Computed values

Formula & Space group & Theory & Remark & Result \\
\hline
AgPd$_{3}$AuSn & P1, #1 & PET-OMat-S (machine-learned potential) & - & shear modulus (Hill average) 30.38 GPa; Young's modulus (Hill average) 84.54 GPa; highest zone-centre vibration of the computed cell 171.0 cm⁻¹; energy of mixing from Ag4AuSn and Pd4AuSn in the C2 structure -28.53 meV/atom; Poisson's ratio (Hill average) 0.391; longitudinal speed of sound in a polycrystal 3.753 km/s \\
Au$_{4}$PdSn$_{3}$ & Pmm2, #25 & PET-MAD-S 1.6 (machine-learned potential) & - & shear modulus (Hill average) 14.91 GPa; Young's modulus (Hill average) 42.32 GPa; Poisson's ratio (Hill average) 0.419; longitudinal speed of sound in a polycrystal 2.990 km/s; transverse speed of sound in a polycrystal 1.119 km/s; elastic Debye temperature 135.3 K \\
HfV$_{2}$C$_{2}$ & R$\bar{3}$m, #166 & PET-OMAD-S (machine-learned potential) & - & shear modulus (Hill average) 111.1 GPa; Young's modulus (Hill average) 284.4 GPa; elastic constant C11 419.9 GPa; elastic constant C12 108.1 GPa; elastic constant C13 123.0 GPa; elastic constant C33 388.3 GPa \\
HfGa$_{2}$Al & I4/mmm, #139 & PET-OMat-S (machine-learned potential) & - & shear modulus (Hill average) 61.31 GPa; Young's modulus (Hill average) 151.4 GPa; elastic constant C11 162.6 GPa; elastic constant C12 72.48 GPa; elastic constant C13 55.95 GPa; elastic constant C33 163.2 GPa \\
CsLiSnBr$_{4}$Cl$_{2}$ & C2, #5 & MACE-MPA-0+D3(BJ) (machine-learned potential) & - & shear modulus (Hill average) 4.65 GPa; Young's modulus (Hill average) 12.17 GPa; highest zone-centre vibration of the computed cell 287.7 cm⁻¹; energy of mixing from CsLiSnCl6 and CsLiSnBr6 in the P312 structure -0.010 meV/atom; Poisson's ratio (Hill average) 0.310; longitudinal speed of sound in a polycrystal 2.227 km/s \\
Ge$_{5}$S$_{4}$Se & C2/m, #12 & PBEsol & - & shear modulus (Hill average) 52.14 GPa; Young's modulus (Hill average) 125.3 GPa; Poisson's ratio (Hill average) 0.202; longitudinal speed of sound in a polycrystal 5.362 km/s; transverse speed of sound in a polycrystal 3.277 km/s; elastic Debye temperature 400.2 K \\
Cu$_{6}$In$_{2}$N & Fm$\bar{3}$m, #225 & PET-OMAD-S (machine-learned potential) & - & shear modulus (Hill average) 31.01 GPa; Young's modulus (Hill average) 85.78 GPa; elastic constant C11 167.5 GPa; elastic constant C12 99.58 GPa; elastic constant C44 29.20 GPa; Poisson's ratio (Hill average) 0.383 \\
Rb$_{3}$LuBr$_{6}$ & R$\bar{3}$, #148 & HISS & - & shear modulus (Hill average) 4.57 GPa; Young's modulus (Hill average) 12.16 GPa; elastic constant C11 21.82 GPa; elastic constant C12 11.41 GPa; elastic constant C13 7.66 GPa; elastic constant C33 14.78 GPa \\
Rb$_{2}$TiBr$_{4}$I$_{2}$ & C2/m, #12 & PET-OMat-S (machine-learned potential) & - & shear modulus (Hill average) 2.26 GPa; Young's modulus (Hill average) 6.09 GPa; Poisson's ratio (Hill average) 0.345; longitudinal speed of sound in a polycrystal 1.596 km/s; transverse speed of sound in a polycrystal 0.775 km/s; elastic Debye temperature 76.59 K \\
TiCuZnAl & Pmmm, #47 & PET-OMat-S (machine-learned potential) & - & shear modulus (Hill average) 47.02 GPa; Young's modulus (Hill average) 123.5 GPa; Poisson's ratio (Hill average) 0.313; longitudinal speed of sound in a polycrystal 5.450 km/s; transverse speed of sound in a polycrystal 2.844 km/s; elastic Debye temperature 388.0 K \\
Cs2Au2TiS4 & C222 & PET-MAD-S 1.6 (machine-learned potential) & - & shear modulus (Hill average) 18.80 GPa; Young's modulus (Hill average) 46.83 GPa; highest zone-centre vibration of the computed cell 381.1 cm⁻¹; Poisson's ratio (Hill average) 0.245; longitudinal speed of sound in a polycrystal 3.132 km/s; transverse speed of sound in a polycrystal 1.820 km/s \\
Hf$_{2}$AlC MAX phase & - & PET-OMat-S (machine-learned potential) & - & shear modulus (Hill average) 98.08 GPa; Young's modulus (Hill average) 237.8 GPa; elastic constant C11 272.2 GPa; elastic constant C12 66.64 GPa; elastic constant C13 74.28 GPa; elastic constant C33 264.7 GPa \\
Ba$_{2}$Li$_{3}$Ge & R$\bar{3}$m, #166 & PET-MAD-S 1.6 (machine-learned potential) & doubtful: it relaxed to a cell whose proportions differ from the given one's by over 8% & shear modulus (Hill average) 9.81 GPa; Young's modulus (Hill average) 24.96 GPa; elastic constant C11 40.65 GPa; elastic constant C12 15.53 GPa; elastic constant C13 9.74 GPa; elastic constant C33 22.50 GPa \\
VFeF6 & R-3 & HSE12 & - & shear modulus (Hill average) 37.02 GPa; Young's modulus (Hill average) 73.29 GPa; elastic constant C11 67.75 GPa; elastic constant C12 -27.97 GPa; elastic constant C13 19.45 GPa; elastic constant C33 94.66 GPa \\
Hg$_{4}$S$_{2}$SeTe & I$\bar{4}$2m, #121 & Stillinger-Weber (force field) & - & shear modulus (Hill average) 19.58 GPa; Young's modulus (Hill average) 52.63 GPa; elastic constant C11 76.08 GPa; elastic constant C12 46.57 GPa; elastic constant C13 46.61 GPa; elastic constant C33 75.21 GPa \\
Ti$_{2}$Al$_{3}$ & P4/m, #83 & PET-MAD-S 1.6 (machine-learned potential) & - & shear modulus (Hill average) 77.08 GPa; Young's modulus (Hill average) 185.5 GPa; elastic constant C11 192.7 GPa; elastic constant C12 56.53 GPa; elastic constant C13 65.15 GPa; elastic constant C33 178.9 GPa \\